DFT results

Formula	Space group	System	Functional	Result
cristobalite-like GeSe2	No. 122	-	r2SCAN+rVV10	rms displacement at 298 K (Ge, c) 0.102 Å; rms displacement at 298 K (Ge, perpendicular to c) 0.109 Å; rms displacement at 298 K (Se, c) 0.131 Å; rms displacement at 298 K (Se, perpendicular to c) 0.119 Å
CaYAg	No. 107	-	r²SCAN	resistivity times mean free path along worst axis 26.7 ×10⁻¹⁶ Ω m²
Ni2IrPd	No. 123	-	r2SCAN + spin-orbit coupling	orbital moments (spins along c, Ni) 0.038 μB; orbital moments (spins along [110], Ni) 0.032 μB
MgPdPt2O6	No. 65	Pd on the Mg site, at the chemical potentials of the host's decomposition phases	r2SCAN with HSE06 band edges	formation energy with Fermi level at valence band top (charge +1) 0.25 eV